DFT results

Within DFT-PBEsol, the (10-10) surface of wurtzite BeO (P63mc) (7.0 Å film) is found to have an ionization potential (IP) of 7.08 eV.

A sheet of WSeS (#164) (layer count 1) was studied in PBE+D3(BJ) (remark: doubtful), where its ionization potential (IP) equals 5.02 eV.